Calculated properties

Crystal; Space group; Theory; Result
Hf6CrBi2; P-62m, No. 189; r2SCAN; electronic density of states at the Fermi level N(EF) 0.55 per eV per atom
Hf2N; P42/mnm; r2SCAN; "average Hf Bader charge 1.01 e; average N Bader charge -2.02 e"
Er2ReC2; Pnma, No. 62; r2SCAN; bulk modulus B 137 GPa
Sc2CrAlC; P4/mmm; r2SCAN; "unscreened Drude plasma energy 2.30 eV; minimum unscreened ħω_p over polarizations 2.07 eV; lowest plasmon excitation energy 14.50 eV; solar absorptivity of the opaque material 49 %; visible light transmittance of a 10 nm film 32 %; width of the energy range where the principal components of Re ε differ in sign 0.00 eV"